ZrSiC2 in #156, biaxial ε∥ = +0.8%, (0001) plane by r2SCAN meta-GGA -> directionally averaged hole effective mass (harmonic mean) 1.287 m0, E_strain 1.752 meV per atom, direction-averaged in-plane stress σip (positive for tension) 2.597 GPa
La2CdSnO6 in #14, under +1.2% shear between [100] and [010] by DFT (PBEsol) (remark: doubtful) -> directionally averaged hole effective mass (harmonic mean) 1.030 m0
Sc3InAl2N6 in C2, -2% uniaxial strain along [001] by r2SCAN meta-GGA -> directionally averaged hole effective mass (harmonic mean) 0.541 m0, E_strain 5.457 meV per atom, σ_uniaxial (tensile > 0) -8.191 GPa
Cd3Sc2SiO8 in #8, using the Cd3Ga2SiO8 cell parameters by r2SCAN meta-GGA -> directionally averaged hole effective mass (harmonic mean) 1.346 m0
Lu3NbO7 in Cmmm by r2SCAN meta-GGA -> directionally averaged hole effective mass (harmonic mean) 1.536 m0
Lu4Ag2LiCuS8 in Cm by PBEsol+D3(BJ) -> directionally averaged hole effective mass (harmonic mean) 0.534 m0
BaCaHf2O6 in Imm2 by RPBE (remark: doubtful) -> directionally averaged hole effective mass (harmonic mean) 2.381 m0
Al2PAs in #115 by DFT (PBEsol) -> directionally averaged hole effective mass (harmonic mean) 0.282 m0
MgHgS2 in #115 by r2SCAN meta-GGA -> directionally averaged hole effective mass (harmonic mean) 0.425 m0
SnGe6SeTe6 in #8, uniaxial strain ε = +3% along [100] by DFT (PBE) -> directionally averaged hole effective mass (harmonic mean) 0.216 m0
Cd5ZnS3Se3 in #156 by PBE+rVV10L -> directionally averaged hole effective mass (harmonic mean) 0.276 m0
In3GaSe3S in #156 by PBE+D3(BJ) -> directionally averaged hole effective mass (harmonic mean) 0.167 m0, Hill shear modulus 15.94 GPa, Young's modulus (Voigt–Reuss–Hill average) 40.47 GPa, c11 71.87 GPa, c12 22.73 GPa
GeSi2O6 in #21 by r2SCAN meta-GGA (remark: doubtful) -> directionally averaged hole effective mass (harmonic mean) 2.829 m0
MgZnSi2O6 in R3 by DFT (PBE) -> directionally averaged hole effective mass (harmonic mean) 2.463 m0
Ti5SiN8 in F-43m, +2% biaxial strain in the (001) plane, other dimensions held by DFT (PBE) -> directionally averaged hole effective mass (harmonic mean) 0.617 m0, E_strain 13.25 meV per atom, direction-averaged in-plane stress σip (positive for tension) 9.898 GPa
SnGeSeTe in #31, +3% biaxial strain parallel to (010), zero out-of-plane strain by vdW-DF-C09 -> directionally averaged hole effective mass (harmonic mean) 0.299 m0
ScBiAl2O6 in R3, +1.6% uniaxial strain along [1-100] by RPBE (remark: doubtful) -> directionally averaged hole effective mass (harmonic mean) 1.610 m0
Sc5Ga2N7 in #166 by DFT (PBE) -> directionally averaged hole effective mass (harmonic mean) 0.604 m0
WO3 in Pbca, -1% uniaxial strain along [001] by DFT (PBE) (remark: doubtful) -> directionally averaged hole effective mass (harmonic mean) 1.744 m0
Ga2Al3NP4 in #8, -1.5% biaxial strain parallel to (100), zero out-of-plane strain by DFT (PBEsol) (remark: doubtful) -> directionally averaged hole effective mass (harmonic mean) 0.324 m0
ScLaBiAlO6 in #146 by DFT (PBEsol) -> directionally averaged hole effective mass (harmonic mean) 2.169 m0
GaScO3 in R3m by WC -> directionally averaged hole effective mass (harmonic mean) 0.652 m0
SnPtS4 in #164 by WC -> directionally averaged hole effective mass (harmonic mean) 1.293 m0
Se in #152, +3% biaxial strain parallel to (0001), zero out-of-plane strain by PBE+D3(BJ) -> directionally averaged hole effective mass (harmonic mean) 0.300 m0, E_strain 5.241 meV per atom, direction-averaged in-plane stress σip (positive for tension) 1.028 GPa [experiment: unstrained Se (trigonal, P3121): hole mass 1.4 m_e (density-of-states)]